DFT results

rock-salt magnesium sulfide (Fm-3m) was studied in DFT (r2SCAN), where its calculated band gap equals 3.5 eV.
Within r²SCAN+rVV10, silver thioarsenate (Pmn2_1) is found to have a bulk modulus B0 of 49 GPa.
Zn8Te7S (F-43m) was studied in a calculation of effective masses (r²SCAN on HSE06's structure, without spin-orbit coupling), where its absolute CBM offset between spin channels equals 0.00 eV, its CB to CB+1 separation ΔE at the CBM k-point equals 1.12 eV, its smallest energy separation to the next band among states near the valence band maximum equals 0.00 eV, its lowest hole effective mass in any crystal direction equals 0.54 mₑ, its hole effective mass in the heaviest direction equals 0.54 mₑ and its abs(Ev↑ − Ev↓) equals 0.00 eV.
CeThN2 (R-3m) was studied in DFT (r2SCAN) (remark: the magnetic order is undecided), where its max. atomic moment equals 0.71 μB, its saturation magnetisation μ_0M_s equals 0.00 T, its abs((N_↑ − N_↓)/(N_↑ + N_↓)) at EF equals 0.00 % and its energy advantage of parallel spin alignment over the best alternative arrangement equals -4 meV per magnetic atom.
Within DFT (r2SCAN), ZnMoN2(0001) (P6_3/mmc) is found to have an ionization potential of 4.2 eV.
Within hybrid DFT (HSE06), SrTe2 (I4/mcm) is found to have a calculated band gap of 0.9 eV.
CuGeAsTe(10-14) (R3m) was studied in DFT (r2SCAN), where its specific surface energy equals 0.5 J m⁻².
Within DFT (r2SCAN), Cu2Se3 (Pmma) is found to have a ρ_calc of 6.06 g cm⁻³, an energy above the lowest-energy combination of other phases of 64 meV/atom, a cohesive energy Ec of 3.17 eV/atom and a density of states at the Fermi energy of 0.66 per eV per atom.
NbCo2B (P2_1/c) was studied in DFT-PBEsol, where its ρ_calc equals 8.80 g cm⁻³, its energy above the lowest-energy combination of other phases equals -19 meV/atom and its density of states at the Fermi energy equals 0.81 per eV per atom.
Ca3MgTe4(0 1 0) (Cmmm) was studied in DFT (r2SCAN), where its specific surface energy equals 0.3 J m⁻².
Within DFT (r2SCAN), TbMn4Si2 (P4_2/mnm) is found to have a bulk modulus B0 of 82 GPa.
Within r²SCAN+U, LiNiVO4 (P4322) is found to have a mean atomic volume of 10 Å³/atom.
ZnTaO3 (P-1) was studied in HSEsol, where its mean atomic volume equals 13 Å³/atom.
Ni4SnGeO8 (Immm) (temperature: 300) was studied in r²SCAN+U (remark: without scattering by spins), where its phonon thermal conductivity κph in the direction where it is highest, from the Boltzmann equation with r2SCAN+U at room temperature equals 14.56 W m⁻¹ K⁻¹, its κl,avg (300 K, isotopically pure, BTE, r²SCAN+U) equals 10.64 W m⁻¹ K⁻¹, its a-axis lattice thermal conductivity κ_lat at room temperature (r2SCAN+U, phonon BTE) equals 14.56 W m⁻¹ K⁻¹, its b-axis κL at room temperature from the phonon BTE with r2SCAN+U equals 8.07 W m⁻¹ K⁻¹ and its κph ∥ c (300 K, BTE, r2SCAN with Hubbard U) equals 8.71 W m⁻¹ K⁻¹.
Within DFT (r2SCAN), Sr2VN3 (C2/c) is found to have a ρ_calc of 4.62 g cm⁻³, an energy above the lowest-energy combination of other phases of -206 meV/atom and a cohesive energy Ec of 5.13 eV/atom.
Within hybrid DFT (HSE06), BaLaGaO4 (Cmc2_1) is found to have an enthalpy of formation of -2.7 eV/atom.
ZnCoFe4O8 (F-43m) was studied in Boltzmann equation in r²SCAN+U (remark: without scattering by spins), where its lattice thermal conductivity anisotropy κ_max/κ_min at room temperature (r2SCAN+U, BTE) equals 1.00, its lowest directional κL at room temperature (r2SCAN+U, phonon BTE) equals 21.34 W m⁻¹ K⁻¹ and its average lattice thermal conductivity at room temperature from the Boltzmann transport equation with r2SCAN+U equals 21.34 W m⁻¹ K⁻¹.
Within Boltzmann equation in PBEsol, SrMg2Sb2 (P-3m1) (temperature: 300) is found to have a directionally averaged lattice thermal conductivity κl at room temperature from the phonon BTE with PBEsol force constants of 6.43 W m⁻¹ K⁻¹, a smallest eigenvalue of κ_lat (PBEsol, phonon BTE, T = 300 K) of 6.31 W m⁻¹ K⁻¹, a κL,max/κL,min at room temperature from the PBEsol phonon BTE of 1.03, an average phonon linewidth-to-frequency ratio at room temperature from the Boltzmann transport equation with PBEsol of 1.04 % and a fraction of lattice thermal conductivity due to wave-like tunneling at room temperature from the Boltzmann transport equation with PBEsol of 1.18 %.
CaY2O4 (Fd-3m) was studied in hybrid DFT (HSE06), where its mean atomic volume equals 16 Å³/atom.
Within Ziman's formula (on r²SCAN's electron-phonon coupling, with PBEsol's spin-orbit correction), LiSn2Te3 (Immm) is found to have a temperature coefficient of the phonon-limited resistivity at room temperature (r2SCAN, with any spin-orbit correction) of 0.342 % per K.
Within HSE06, intrinsic part, bands filled at 300 K, B2 ruthenium monosilicide is found to have a HSE06 SHC of 185 ħ/e S/cm and a SHC for spin along the spin-current direction (HSE06) of 0 ħ/e S/cm.
Ti4O5 (I4/m) was studied in r²SCAN+U, where its enthalpy of formation equals -2.9 eV/atom.
Within HSE06, with r²SCAN's spin-orbit correction, Ba4Hf3O10 (I4/mmm) is found to have a calculated photodiode Eg of 5.15 eV.
Within DFT (r2SCAN), Mg4VO5 (C2/m) is found to have a calculated band gap of 2.2 eV.
Within r²SCAN, from the Fermi surface, YRh2B2C (I4/mmm) is found to have an average unscreened plasma frequency of 4.63 eV.
ZrSn2O6 (P-31m) was studied in DD-RSH-CAM with spin-orbit coupling, where its calculated band gap equals 6.2 eV.
In experiments on ZnIn2Se4 (I-4), the smallest direct gap is 1.82 eV (thiogallate, 300 K, optical). ZnIn2Se4 (I-4) was studied in r²SCAN+rVV10, where its calculated min. direct gap equals 1.47 eV.
YRh6P4 (P-6) was studied in DFT (r2SCAN), where its ratio of the second-largest to the largest principal plasma energy equals 0.52, its fraction of incident solar radiation absorbed by a flat surface equals 49 %, its visible light transmission (VLT) at 10 nm film thickness equals 20 %, its localised surface plasmon Q factor (−ε1/ε2) for 633 nm light equals 0.00, its reflectance (633 nm) equals 49 % and its reflectivity difference ΔR between polarisations at λ = 633 nm equals 4 points.
The (10-11) surface of CdGa4Sb4Se (R3m) was studied in r²SCAN+rVV10, where its specific surface energy equals 0.8 J m⁻².
Within r²SCAN+rVV10, AgCdInS3 (Cm) is found to have a κL along a at room temperature (BTE, r2SCAN) of 0.96 W m⁻¹ K⁻¹, a κL along b at room temperature (r2SCAN, phonon BTE) of 1.50 W m⁻¹ K⁻¹, a κph ∥ c (300 K, BTE, r2SCAN) of 0.87 W m⁻¹ K⁻¹, a phonon mean free path at 50% cumulative lattice thermal conductivity at room temperature (BTE, r2SCAN) of 9.6 nm, an average LTC at room temperature excluding isotope scattering, from r2SCAN Boltzmann transport calculations of 1.12 W m⁻¹ K⁻¹ and a four-phonon contribution to the total scattering rate of heat-carrying phonons at room temperature (BTE, r2SCAN) of 39.0 %.
Ag2HgSiO4 (Fmm2) was studied in DFT (r2SCAN), where its mean atomic volume equals 14 Å³/atom.
chalcopyrite MgSnAs2 (temperature: 300, grain: 2) was studied in r²SCAN+rVV10, where its κph ∥ c (300 K, BTE, r2SCAN) equals 13.39 W m⁻¹ K⁻¹.